Crystal  Space group  Case  Functional  Result
trigonal HfMn₈Al₃  P3m1  tin-for-aluminum substitution (next to 3 Al, 1 Hf and 12 Mn), substitution level 1/9  PBEsol+DMFT  largest long-lived d-shell local moment in the paramagnetic state 1.511 Bohr magnetons; maximum equal-time d-shell moment 2.499 Bohr magnetons
tetragonal Rh₃CuGa₄  P4/mmm  -  PBEsol+DMFT  largest long-lived d-shell local moment in the paramagnetic state 0.035 Bohr magnetons; maximum equal-time d-shell moment 1.166 Bohr magnetons; m*/m_band 1.071
Nb₈Pd  -  (001) surface slab, ~14 Å thick ({110} of the parent cubic lattice), outermost Nb replaced by Zr  PBEsol+DMFT  largest long-lived d-shell local moment in the paramagnetic state 0.121 Bohr magnetons; maximum equal-time d-shell moment 1.751 Bohr magnetons; m*/m_band 1.062
triclinic CrSi₄P₄  P1  selenium-for-phosphorus substitution (site 1 of 4), substitution level 1/16  PBEsol+DMFT  largest long-lived d-shell local moment in the paramagnetic state 2.157 Bohr magnetons; maximum equal-time d-shell moment 2.681 Bohr magnetons
FeIrGa  P-62m  (10-10) surface, 10.3 Å film  PBEsol+DMFT  largest long-lived d-shell local moment in the paramagnetic state 2.439 Bohr magnetons; maximum equal-time d-shell moment 2.729 Bohr magnetons
CsCl-type NiMn  -  indium-for-nickel substitution, substitution level 1/16  PBEsol+DMFT  largest long-lived d-shell local moment in the paramagnetic state 3.668 Bohr magnetons; maximum equal-time d-shell moment 3.796 Bohr magnetons
Y2MnZrS6  R3  neutral S vacancy (site 2 of 2), 30-atom cell  PBEsol+DMFT  largest long-lived d-shell local moment in the paramagnetic state 4.751 Bohr magnetons; maximum equal-time d-shell moment 4.778 Bohr magnetons
Cr23C6-type Co₂₀Al₃B₆  -  bromine-for-boron substitution, substitution level 1/6  PBEsol+DMFT  largest long-lived d-shell local moment in the paramagnetic state 0.720 Bohr magnetons; maximum equal-time d-shell moment 1.561 Bohr magnetons